crystal  symmetry  theory  remark  result
Sr3Ca5Mn7FeO24  Cm  r2SCAN+U  -  mean atomic volume 10.7 Å³/atom
Y2VNi9  P4/mmm  DFT-r2SCAN  -  Y 4d PDOS at E_F (states/eV/Y atom) 0.079; V 3d PDOS at E_F (states/eV/V atom) 0.30; Ni 3d PDOS at E_F (states/eV/Ni atom) 0.33
K2SnHCl5  Cmc21  r2SCAN+rVV10  -  formation energy from the elements -1.55 eV per atom
Ca3Cu2Si4O14  C2/c  DFT-r2SCAN  elastically unstable  mass density 3.59 g/cm3
Rb3Tm2BiS6  C2/m  r2SCAN+rVV10  -  conduction-band effective mass at 17° from the normal to the (001) plane 0.57 m0; m_e* along b 0.65 m0; electron effective mass along a direction 17° from [100] 0.77 m0
FrAlTe2  C2/c  r2SCAN+SOC  -  spin splitting ΔE_VB 0.00 meV; linear spin-splitting coefficient for holes 0.00 eV Å; energy separation of the spin-split conduction bands 0.00 meV; SOC-induced spin-splitting parameter α (conduction band) 0.00 eV Å
Co2SbTe  P-6m2  DFT-r2SCAN  -  volume magnetization μ_0M 0.43 T; spin polarization of the density of states at the Fermi level -46 %
Mg3MnBr8  R-3m  r2SCAN+U+rVV10  -  magnetic moment 0.00 μB per atom